First-principles data

dissociation of adsorbed SiClN(CH3)2 into adsorbed N(CH3)2 and SiCl on the Si-terminated Mo5Si3(110) surface by harmonic transition-state theory on RPBE//rev-vdW-DF2 → log10 of the forward rate coefficient in s⁻¹ at 200 °C 1.4, log10 of the forward rate coefficient in s⁻¹ at 300 °C 3.2, log10 of the forward rate coefficient in s⁻¹ at 400 °C 4.4, base-10 logarithm of the per-site reverse rate constant in s⁻¹ at 300 °C and unit coverages 2.7
AlClF2(a) → AlF2(a) + Cl(a) on the Al-terminated (100) face of NiAl by harmonic transition-state theory on RPBE//rev-vdW-DF2 → log10 of the forward rate coefficient in s⁻¹ at 200 °C 10.2, log10 of the forward rate coefficient in s⁻¹ at 300 °C 10.7, log10 of the forward rate coefficient in s⁻¹ at 400 °C 11.1, base-10 logarithm of the per-site reverse rate constant in s⁻¹ at 300 °C and unit coverages 10.1, common logarithm of the reaction probability per molecule striking the surface from the gas at 300 °C 0.0
the reaction CH3CH2I* → C2H5* + I* on Rh(111) precovered with 1.9 (Cp) per nm², 1.57 nm² cell by harmonic transition-state theory on RPBE//rev-vdW-DF2 (remark: the reactant is unbound in this method, so this means little) → log10 of the forward rate coefficient in s⁻¹ at 200 °C 8.0, log10 of the forward rate coefficient in s⁻¹ at 300 °C 8.9, log10 of the forward rate coefficient in s⁻¹ at 400 °C 9.5
acetylacetonate transfer from adsorbed Al(CH3CH(CH2)CH3)(acac) to the Al/Ru-terminated RuAl(110) surface leaving adsorbed Al(CH3CH(CH2)CH3), acac: acetylacetonate by harmonic transition-state theory on rev-vdW-DF2 (remark: this method missed its lab check on barriers; DFT didn't follow the whole path) → log10 of the forward rate coefficient in s⁻¹ at 200 °C 4.6, log10 of the forward rate coefficient in s⁻¹ at 300 °C 6.3, log10 of the forward rate coefficient in s⁻¹ at 400 °C 7.5, base-10 logarithm of the per-site reverse rate constant in s⁻¹ at 300 °C and unit coverages 10.8
elementary step Ta(CH3)NCl2* → Ta(CH3)Cl2* + N* over the nitrogen-terminated (10-11) facet of ε-phase TaN by harmonic transition-state theory on RPBE//rev-vdW-DF2 (remark: the saddle has no imaginary mode on a rigid slab) → log10 of the forward rate coefficient in s⁻¹ at 200 °C -1.1, log10 of the forward rate coefficient in s⁻¹ at 300 °C 1.1, log10 of the forward rate coefficient in s⁻¹ at 400 °C 2.7, base-10 logarithm of the per-site reverse rate constant in s⁻¹ at 300 °C and unit coverages 7.6
Ru(PF3)5* → Ru(PF3)4* + PF3* on NH/Ru(0001) (NH precoverage = 5.7 nm⁻²), periodic surface cell of 1.59 square nanometres by harmonic transition-state theory on optB88-vdW//rev-vdW-DF2 (remark: the same calculation in rev-vdW-DF2 missed its lab check on clean surfaces' barriers; only an estimate, as no saddle converged; may be too fast, as any rise to the separated fragments isn't counted) → log10 of the forward rate coefficient in s⁻¹ at 200 °C 4.5, log10 of the forward rate coefficient in s⁻¹ at 300 °C 6.2, log10 of the forward rate coefficient in s⁻¹ at 400 °C 7.3, log₁₀ of the reaction probability per gas-surface collision at 300 °C, without blocking by the layer -4.6
the reaction CH3CH(CH2)NCHCH* → CH3C(CH2)NCHCH* + H* on Ni/Si-terminated NiSi(010) (axes b < a < c) by harmonic transition-state theory on RPBE//rev-vdW-DF2 → log10 of the forward rate coefficient in s⁻¹ at 200 °C 4.2, log10 of the forward rate coefficient in s⁻¹ at 300 °C 5.8, log10 of the forward rate coefficient in s⁻¹ at 400 °C 6.9, base-10 logarithm of the per-site reverse rate constant in s⁻¹ at 300 °C and unit coverages 6.4
elementary step OC(O)CFO* + * → CFC(O)O* + O* on Ir(100) by harmonic transition-state theory on RPBE//rev-vdW-DF2 → log10 of the forward rate coefficient in s⁻¹ at 200 °C -0.8, log10 of the forward rate coefficient in s⁻¹ at 300 °C 1.4, log10 of the forward rate coefficient in s⁻¹ at 400 °C 3.0, base-10 logarithm of the per-site reverse rate constant in s⁻¹ at 300 °C and unit coverages 3.0